Calculated properties

Q: What does GGA-PBE give for Ta4Mo2SiCN4 in Imm2 (remark: doubtful: the cell and its end members may not have kept one structure)?
A: The energy of mixing from Ta2MoCN2 and Ta2MoSiN2 in the Amm2 structure is 157.4 meV/atom.